First-principles data

Q: What does transition-state theory on r²SCAN+rVV10 (no better than guessing on published processes) give for the initial uptake of trimethylgallium after the inhibitor aniline (100 Pa; a layer with a one-molecule gap in each cell wherever it stays) on bare Mo(110) as against amorphous Al2O3 with 7.2 × 10¹⁴ OH/cm² (precursor gas at 10 Pa) (remark: this method missed its lab check on sticking probabilities; first steps on ideal surfaces, not a film's selectivity; one patch of a glass that a learned potential made; the slab has a lower form; this approach missed its lab check on selectivity; uptake on Mo(110) may be too high)?
A: The log10 of the uptake rate on Mo(110) over that on Al2O3 (150 °C) is 0.0.